First-principles data

| Compound | Space group | Theory | Mean interband ε2 from 800 to 2500 nm |
|---|---|---|---|
| tetragonal Ti₂MoZn intermetallic | P4/mmm | r2SCAN | 28 |